Computed values

We ran HSE06 hybrid DFT on the point defect S(As)[0] in KAsS3 in P21, No. 4 (cell size N_atoms = 30) and found that its computed gap between filled and empty levels is 1.233 eV, its net spin moment of the cell is 1 μB and its largest spin moment on one atom is 0.265 μB. We ran r2SCAN meta-GGA on the (11-20) surface of Ir2Cu3Al3 in P3m1 (10.4 Å film) and found that its mean distance to the nearest neighbour is 2.454 Å, its distance between the film's outermost nuclei is 8.403 Å and its shortest distance between two atoms is 2.367 Å.